{"compound": "InGaZnO₄ in the R3m structure with 11.1% Ta occupancy of the Ga positions (dopant density 1.4×10²¹ cm⁻³)", "system": "crystal with Ga and Zn in separate layers, periodic array of neutral dopants, at the undoped r2SCAN lattice, no spin-orbit coupling", "method": "r2SCAN", "remark": "not checked against measurements", "mean energy of the lowest Ta d level in the conduction band (above the valence band edge) [eV]": 3.96, "bottom of the lowest Ta d level in the conduction band (above the valence band edge) [eV]": 3.81, "top of the lowest Ta d level in the conduction band (above the valence band edge) [eV]": 4.01, "filling of the lowest Ta d level in the conduction band [%]": 0.0, "share on Ta of the lowest Ta d level in the conduction band [%]": 61}
{"compound": "InGaZnO₄ in the R3m structure with 11.1% Ta occupancy of the In positions (dopant density 1.4×10²¹ cm⁻³)", "system": "crystal with Ga and Zn in separate layers, periodic array of neutral dopants, at the undoped r2SCAN lattice, no spin-orbit coupling", "method": "LAK on r²SCAN geometries", "remark": "not checked against measurements; its carriers are neither clearly free nor bound", "mean energy of the lowest Ta d level in the conduction band (above the valence band edge) [eV]": 3.70, "bottom of the lowest Ta d level in the conduction band (above the valence band edge) [eV]": 3.44, "top of the lowest Ta d level in the conduction band (above the valence band edge) [eV]": 3.79, "filling of the lowest Ta d level in the conduction band [%]": 7, "share on Ta of the lowest Ta d level in the conduction band [%]": 58}